Calculated properties

Crystal  Symmetry  System  Method  ΔE vs. the undeformed cell [meV atom⁻¹]  σ (uniaxial, tension positive) [GPa]
Ti₃HfO₈  C2/m, #12  uniaxial [001] strain of +1.5%, laterally clamped  PET-OMat-S+D3(BJ) (machine-learned potential)  2.118  4.100